First-principles data

| formula | space group | functional | remark | mixing enthalpy with respect to Pm-3m PdCu and Pm-3m PtCu [meV/atom] |
|---|---|---|---|---|
| PdPtCu2 | P4/mmm | N12 | doubtful: it includes the strain energy of another functional's geometry | -10.32 |